Computed values

## H2P2ZrO6 [P-3], sheet, 2 layers
DFT-r2SCAN results
EA: 1.8 eV